Task: estimate the r²SCAN result for a neutral native Bi interstitial in sodium lanthanum bismuth telluride Na2LaBiTe4 (space group P2/m) (supercell size: 32 atoms, reference: pure elements).
Answer: defect formation enthalpy ΔH_f 2.37 eV

Task: estimate the r²SCAN result for a neutral Zn-on-Sc antisite in LaScZn4 intermetallic (space group F-43m) (supercell size: 24 atoms, reference: pure elements).
Answer: defect formation enthalpy ΔH_f 0.91 eV

Q: What does PBEsol give for a neutral Mn-on-Sb antisite in CrMnSb2O8 (space group Cmmm) (24-atom cell, from the pure elements) (remark: not the ground state)?
A: The defect formation enthalpy ΔH_f is -0.86 eV.

Q: What does PBEsol give for a neutral O vacancy in Y2ScInO (space group P4/mmm) (30-atom cell, from the pure elements)?
A: The defect formation enthalpy ΔH_f is 6.76 eV.

Q: What does r²SCAN+SOC give for a neutral As vacancy in Pd5AuAs (space group P4/mmm) (28-atom cell, from the pure elements) (remark: doubtful: it includes the strain energy of another functional's geometry)?
A: The defect formation enthalpy ΔH_f is 2.99 eV.

Q: What does optB88-vdW give for a neutral vacancy on the Hf sublattice (next to 6 Hf, 4 Ir and 4 Zn) in Hf4IrZn3 intermetallic (space group Pmmm) (supercell size: 32 atoms, reference: pure elements) (remark: doubtful: it includes the strain energy of another functional's geometry)?
A: The defect formation enthalpy ΔH_f is 1.53 eV.

Task: estimate the r²SCAN+rVV10 result for a neutral vacancy on the Nb sublattice (site 4 of 6) in Nb13Au3 intermetallic (space group Pmmm) (32-atom supercell, Nb-rich conditions).
Answer: defect formation enthalpy ΔH_f 3.07 eV

Q: What does WC give for a neutral Al-on-Cu antisite (next to 3 Ag and 9 Cu) in Ag3Cu2Al3 (space group P3m1) (32-atom cell, from the pure elements) (remark: doubtful: it includes the strain energy of another functional's geometry)?
A: The defect formation enthalpy ΔH_f is -0.97 eV.

Q: What does r²SCAN+rVV10 give for a neutral Mo vacancy (8-fold site) in Ta5Mo4Fe (space group P4/mmm) (40-atom cell, from the pure elements)?
A: The defect formation enthalpy ΔH_f is 3.72 eV.

Task: estimate the MACE-MPA-0 (machine-learned potential) result for a neutral vacancy on the Co sublattice (site 3 of 3) in Hf2ZrCo9 intermetallic (space group C2/m) (supercell size: 36 atoms, reference: pure elements).
Answer: defect formation enthalpy ΔH_f 1.87 eV

Task: estimate the LDA result for a neutral vacancy on the Se sublattice in copper mercury gallium selenide CuHg2GaSe4 (space group I-42m) (supercell size: 32 atoms, reference: pure elements) (remark: doubtful: it includes the strain energy of another functional's geometry).
Answer: defect formation enthalpy ΔH_f 2.78 eV

Task: estimate the HSE06 result for a neutral vacancy on the Co sublattice (next to 4 Al, 4 Co and 4 W) in TiWCo3Al3 intermetallic (space group P-4m2) (supercell size: 32 atoms, reference: pure elements) (remark: doubtful: it includes the strain energy of another functional's geometry).
Answer: defect formation enthalpy ΔH_f 2.54 eV

Q: What does HSE06 give for a neutral vacancy on the Ag sublattice (site 3 of 4) in Ag9Al2Sn intermetallic (space group P4/mmm) (supercell size: 24 atoms, reference: pure elements) (remark: doubtful: it includes the strain energy of another functional's geometry)?
A: The defect formation enthalpy ΔH_f is 0.83 eV.

Q: What does mBEEF give for a neutral Mo-on-Cr antisite in Mo7Cr intermetallic (space group R-3m) (32-atom supercell, Cr-rich conditions) (remark: doubtful: it includes the strain energy of another functional's geometry)?
A: The defect formation enthalpy ΔH_f is -0.77 eV.

Q: What does TM give for a neutral Pd-on-Se antisite (site 3 of 3) in tantalum palladium selenide Ta2PdSe6 (space group C2/m) (supercell size: 27 atoms, reference: pure elements) (remark: doubtful: it includes the strain energy of another functional's geometry)?
A: The defect formation enthalpy ΔH_f is 1.84 eV.

Q: What does LDA give for a neutral native Sn interstitial in cadmium tin selenide CdSnSe2 (space group P-1) (supercell size: 24 atoms, reference: pure elements) (remark: doubtful: it includes the strain energy of another functional's geometry)?
A: The defect formation enthalpy ΔH_f is 1.52 eV.

Task: estimate the TM result for a neutral vacancy on the Se sublattice (site 4 of 8) in cadmium zinc selenide Cd5Zn3Se8 (space group P3m1) (supercell size: 48 atoms, reference: pure elements) (remark: doubtful: it includes the strain energy of another functional's geometry).
Answer: defect formation enthalpy ΔH_f 2.56 eV

Task: estimate the revTPSS result for a neutral vacancy on the O sublattice in cadmium oxide (CdO) (space group Pm-3n) (24-atom supercell, Cd-rich conditions).
Answer: defect formation enthalpy ΔH_f 0.73 eV

Q: What does r²SCAN give for a neutral native Te interstitial in SeTeZn2 (space group P3m1) (supercell size: 36 atoms, reference: pure elements)?
A: The defect formation enthalpy ΔH_f is 2.46 eV.

Q: What does r²SCAN+rVV10 give for a neutral vacancy on the Pd sublattice (12-fold site) in calcium yttrium palladium boride CaYPd8B2 (space group P-31m) (supercell size: 36 atoms, reference: pure elements)?
A: The defect formation enthalpy ΔH_f is 1.76 eV.

Task: estimate the SOGGA11 result for a neutral Sb-on-vanadium antisite in vanadium cobalt antimonide V4Co5Sb5 (space group I-4) (supercell size: 28 atoms, reference: pure elements) (remark: doubtful: it includes the strain energy of another functional's geometry).
Answer: defect formation enthalpy ΔH_f 2.37 eV

Q: What does HSE06 give for a neutral As-on-S antisite in AsLaS (space group Pnma) (supercell size: 48 atoms, reference: pure elements) (remark: doubtful: it includes the strain energy of another functional's geometry)?
A: The defect formation enthalpy ΔH_f is 2.91 eV.

Q: What does HSE06 give for a neutral Pd-on-Pt antisite in PtPdCu6 (space group P4/mmm) (32-atom cell, from the pure elements) (remark: doubtful: it includes the strain energy of another functional's geometry)?
A: The defect formation enthalpy ΔH_f is 0.08 eV.

Q: What does PBEsol give for a neutral Cd vacancy in Mg3CdSe4 (space group P-43m) (32-atom cell, from the pure elements)?
A: The defect formation enthalpy ΔH_f is 4.03 eV.